## bare W(110) slab, In atom (bonded to 4 W of the surface) of reacted InCl3 (split into In (on W) and 3 × Cl (on W)), coverage 0.88 per nm²
r2SCAN+rVV10 results
remark: other products may be lower
shortest bond length In-W (to the surface): 2.80 Å
longest bond length In-W (to the surface): 3.21 Å
height above the adsorbate-free surface's top heavy atom: 2.3 Å